When a C atom (in C4H12NSi; bonded to 3 H and Si) of reacted SiMe2(NMe2)2 (split into C4H12NSi (on Ta) and C2H6N (on Ta)) on bare θ-TaN(0001), ending in Ta (adsorption density 1.12 nm⁻²) is calculated with r²SCAN ΔSCF on r²SCAN+rVV10 geometries (remark: not checked against measurements; the surface is metastable, as it has a lower form; other products may be lower), the initial-state part of the C 1s shift (relative to C bonded to 3 H and Si in gaseous SiMe2(NMe2)2, after adding the adsorbate-free surface's work function) is 2.18 eV. We ran r²SCAN ΔSCF on r²SCAN+rVV10 geometries on a C atom (bonded to H and 2 C; one of 3 alike) of intact adsorbed pyridine on clean Cu(111) surface (adsorption density 1.14 nm⁻²) (remark: not checked against measurements) and found that its initial-state part of the C 1s shift (relative to C bonded to H and 2 C in gaseous pyridine, a mean over 3 such atoms, after adding the adsorbate-free surface's work function) is 1.56 eV.